First-principles data

monoclinic ordered Ge0.25Si0.75C [Cm], [001]–[010] shear strain: +4.5% by GGA-PBEsol → energy relative to the unstrained cell 12.55 meV/atom, shear stress 8.244 GPa
trigonal ordered Ga0.5Al0.5N [P3m1], ε_biax = +1.5% in the (10-10) plane by PET-MAD-S 1.6 (machine-learned potential) → energy relative to the unstrained cell 6.057 meV/atom, mean in-plane stress, positive in tension 5.795 GPa
tetragonal Hf4N5Nb [I4/mmm], (100) biaxial strain, ε∥ = +2.4%, ε⊥ = 0 by GGA-PBE → energy relative to the unstrained cell 24.21 meV/atom, mean in-plane stress, positive in tension 13.45 GPa
ZrTi2O6 [C2], +1.5% biaxial strain in the (100) plane, other dimensions held by CHGNet 0.3.0 (machine-learned potential) → energy relative to the unstrained cell 3.196 meV/atom, mean in-plane stress, positive in tension 1.923 GPa
SnSi7 [Pm], +0.5% biaxial strain in the (001) plane by GGA-PBEsol → energy relative to the unstrained cell 0.478 meV/atom, mean in-plane stress, positive in tension 0.824 GPa
tetragonal O4TiV [I-4m2], ε_biax = +1.5% in the (001) plane by MACE-MPA-0 (machine-learned potential) → energy relative to the unstrained cell 3.518 meV/atom, mean in-plane stress, positive in tension 3.174 GPa
rhombohedral Cl3CsPb [R3m], ε_biax = -1% in the (0001) plane by GGA-PBEsol → energy relative to the unstrained cell -0.278 meV/atom, mean in-plane stress, positive in tension -0.127 GPa
orthorhombic MoSe4Te4W3 [Pmm2], -1% [001] uniaxial strain by PBE+D3(BJ) → energy relative to the unstrained cell 1.141 meV/atom, uniaxial stress, positive in tension -1.559 GPa